Computed values

SnZnMg4 in R-3m by DFT-r2SCAN => DOS at EF 0.37 per eV per atom
Bi2SrF8 in C2/m by DFT-HSE06 => calculated electronic band gap 5.8 eV
BaMg4AgIn2 in R-3m by DFT-r2SCAN => volume-normalized absorption cross section of a small nanosphere in water (400–700 nm) 9.8 μm²/μm³, volume-normalized absorption cross section of a small nanosphere in water (700–1350 nm) 3.6 μm²/μm³
NpCa2K3O6 in C2/m by DFT-r2SCAN => calculated Eg (direct) 1.19 eV, bandgap calculated with spin–orbit coupling (SOC) 1.02 eV
Nb2CoSe6 in C2/m by r²SCAN+rVV10 => maximum spin moment within an atomic sphere 1.28 Bohr magnetons
PtFe3Hf2 in P6_3/mmc by DFT-r2SCAN => CIELAB lightness L* 81, a* 0.00, CIE 1976 b* coordinate 1, C* 1
Rh2NaO4 in Pnma by DFT-r2SCAN => formation energy from the elements -1.2 eV atom⁻¹
Mn2O(PO4) in Pnma by r²SCAN+U => nearest-neighbour P–O distance 1.50 Å, nearest-neighbour Mn–O distance 1.93 Å
Al2SeSBr2 in Cm by r²SCAN+rVV10 => average volume per atom 27 A^3/atom
FeMgF4 in P-1 by r²SCAN+U => bulk modulus 69 GPa
NiBiON in P4/nmm by DFT-HSE06 => bandgap calculated with spin–orbit coupling (SOC) 0.00 eV
NiAgZn2 in P4/mmm by DFT-r2SCAN => real part of the dielectric function at 633 nm -9.3, ε2 at 633 nm 9.1
PdPm2RaO5 in P4/mbm by DFT-HSE06 (remark: 4f levels left out) => calculated electronic band gap 4.0 eV
CaTeS2Br in P2_1/m by r²SCAN+rVV10 => average volume per atom 35 A^3/atom
Zn16PdHf2 in R3m by DFT-r2SCAN => ⟨V_Bader⟩(Hf) 16.7 Å³, ⟨V_Bader⟩(Pd) 18.3 Å³, ⟨V_Bader⟩(Zn) 14.1 Å³
C24H30N6O6S2 in P-1 by r²SCAN + SOC => r2SCAN+SOC band gap 2.26 eV